gas-phase dissociative ionization e⁻ + Ge(tBu)Cl3 → GeCl3⁺ + tBu + 2 e⁻ / PBE0-D3(BJ)//ωB97X-D3(BJ) (remark: not checked against measurements) / thermochemical reaction threshold ΔE(0 K) 11.48 eV
hydroxylated bixbyite Y2O3(111), with 3.1 bridging OH per nm², reaction OH* + MeSO3H → O3SMe* + H2O (surface group's replacement), 1.94 nm² cell / r2SCAN+rVV10 (remark: the saddle covers only a later part of the step; the saddle may be that of another motion) / ΔE$_{ZPE}$ for the forward barrier, measured from the beginning of the path -0.01 eV / zero-point vibrational energy (ZPVE) correction to the TS energy, relative to the separated reactants 0.04 eV
a-HfO$_{2}$ with a surface OH coverage of 6.7 per nm², MoCl5 adsorbed on a full inhibitor layer of butylphosphonic acid (bound by BuPO3H2 + OH* → PC4H10O3* + H2O; 3.3 per nm²), 1.19 nm² cell / transition-state theory on HSE06-D3(BJ)//r2SCAN+rVV10 (remark: not checked against measurements; one patch of a glass that a learned potential made; the adsorbed precursor has a lower state, perhaps behind a barrier; with estimated vibrations) / log10 k$_{des}$ (k$_{des}$ in s⁻¹) for desorption of the intact molecule at 250 °C 11.1 / log10 k$_{des}$ (k$_{des}$ in s⁻¹) for desorption of the intact molecule at 400 °C 12.4 / log10 k$_{des}$ (k$_{des}$ in s⁻¹) for desorption of the intact molecule at 550 °C 13.1
bare Co(0001), ordered monolayer of the sulfonic acid C12H26O3S (R-SO3H → RSO3* + ½ H2, R = dodecyl), 3.81 molecules per nm², 1 per cell / rev-vdW-DF2 (remark: this kind of calculation missed its lab check; such tilts were far too large) / chain tilt with respect to the substrate normal 51 deg
Si (Fd-3m), interstitial B at the perfect screw dislocation, Burgers vector 1/2⟨110⟩, line along ⟨110⟩, core structure: glide set, reconstructed with a double period, one defect per 15.4 Å of line / HSE06 on r2SCAN geometries (remark: the same calculation in r2SCAN missed its lab check) / binding energy to the dislocation (positive = attractive) for a mid-gap Fermi level, charge state -1 at the core and +1 in the bulk 2.19 eV / dislocation binding energy of the defect with charge +1, positive if attractive 1.65 eV / dislocation binding energy of the defect with charge -1, positive if attractive 2.82 eV
non-crystalline In-Ga oxide of metal composition In:Ga = 2:1, In atom (bonded to 6 O at 2.14 to 2.44 Å), defect-free, quenched sample 2 / r2SCAN with semicore states (remark: such values missed their lab check, which had only other elements; a learned potential made the glass; the sign means little, as η is near 1) / indium-115 quadrupolar coupling C_Q 219 MHz
the aqueous cleavage of the Si-H bond of Si(GeH3)(SiH3)2-H (a cluster model of SiGe) by OH⁻, 3 further explicit waters, etchant at 1 mol/L, an alternative to the lowest path found, associative path / ωB97M-V/C-PCM//B3LYP-D4 (remark: this method missed its lab check) / Gibbs free energy barrier at 25 °C (largest rise from the reactants or any preceding minimum) 73.5 kJ mol⁻¹
gas-phase dissociative electron attachment e⁻ + AlMe2(NEt2) → AlMe(NEt2)⁻ + CH3 / ωB97M-V//ωB97X-D3(BJ) (remark: not checked against measurements) / thermochemical reaction threshold ΔE(0 K) 2.60 eV
diamond-cubic Ge (Fd-3m), Au$_\text{Ge}$, net spin 0 μB at charge +1 and 1 μB at charge 0 / HISS (remark: the spin is unsure) / ΔQ in the one-dimensional configuration coordinate diagram (+1/0) 2.25 amu^½ Å / largest single-atom relaxation between charge states +1 and 0 0.08 Å
gaseous GaEtCl, name: chloro(ethyl)gallium / ωB97M-V//ωB97X-D3(BJ) / Ga 4s weight in the excess-electron MO of the relaxed anion 29 % / Ga 4p weight in the excess-electron MO of the relaxed anion 27 % / C 2p weight in the excess-electron MO of the relaxed anion 24 % / Cl 3p weight in the excess-electron MO of the relaxed anion 7 % / H 1s weight in the excess-electron MO of the relaxed anion 4 % / share of the attached electron's orbital in the relaxed anion not accounted for by the isolated atoms' occupied shells 6 %
the gas-phase reaction SnCl3(OAc) → SnCl3 + OAc / a collision-limit estimate on ωB97M-V//PBE0-D3(BJ) (remark: not checked against measurements) / upper-bound log10 k(p→∞) at 200 °C, with k in s⁻¹ -19.9 / upper-bound log10 k(p→∞) at 300 °C, with k in s⁻¹ -13.0 / upper-bound log10 k(p→∞) at 400 °C, with k in s⁻¹ -8.1
C14 CdCu$_{2}$ / RPBE + Boltzmann transport (remark: the same calculation in r2SCAN missed its lab check) / phonon-limited electrical resistivity along a at 673 K 16.0 μΩ-cm / phonon-limited electrical resistivity along c at 673 K 19.2 μΩ-cm / direction-averaged phonon-limited resistivity at 673 K 16.9 μΩ-cm
amorphous Ta2O5 with 4.7 OH per nm², reaction Ru(tmm)(CO)3 → Ru(tmm)(CO)2* + CO (Ru(tmm)(CO)3 = tricarbonyl(trimethylenemethane)ruthenium) at a full inhibitor layer of bis(dimethylamino)dimethylsilane (bound by SiMe2(NMe2)2 + H* → SiC4H12N* + C2H7N; 3.1 per nm²), 1.27 nm² cell, gas at 10 Pa / transition-state theory on rev-vdW-DF2//r2SCAN+rVV10 (remark: not checked against measurements; from a constrained structure, not a true saddle; one patch of a glass that a learned potential made; the final products' energy is unknown; the slab has a lower form; with estimated vibrations) / log10(r$_{net}$ / s⁻¹) per site at 150 °C, competing reactions neglected -51.7 / log10(r$_{net}$ / s⁻¹) per site at 250 °C, competing reactions neglected -42.0 / log10(r$_{net}$ / s⁻¹) per site at 350 °C, competing reactions neglected -35.4
hydroxylated (-111) surface of monoclinic ZrO$_{2}$ with 4.5 bridging OH groups per nm², band of the antisymmetric Si-C stretch of CH3 bonded to Si (mixed with the rock of CH3 bonded to Si; one mode per cell) at the reacting site after the step O-H* + SiMe3(NMe2) → O-SiMe3* + HNMe2, 1.3 nm² cell / r2SCAN+rVV10 (remark: the product may have lower forms) / average bond length for the stretching mode 1.869 Å / axial component of the bond's Cartesian interatomic force constant 14.5 eV/Å² / relative weight of the specified vibration in the band 48 %
gas-phase electron-impact dissociative ionization TeCl(SH) + e⁻ → Cl⁺ + Te(SH) + 2e⁻ / ωB97M-V//ωB97X-D3(BJ) (remark: not checked against measurements) / thermochemical reaction threshold ΔE(0 K) 15.56 eV
reaction of MoO$_{2}$Br$_{2}$ with HCl to form MoO$_{2}$BrCl and HBr in the gas phase / transition-state theory with Eckart tunneling on ωB97M-V//ωB97X-D3(BJ) (remark: this method missed its lab check on rates) / log10(k$_{∞}$/k$_{coll}$) at 100 °C -12.6 / log10(k$_{∞}$/k$_{coll}$) at 200 °C -10.8 / log10(k$_{∞}$/k$_{coll}$) at 300 °C -9.6 / log10(k$_{∞}$/k$_{coll}$) at 400 °C -8.7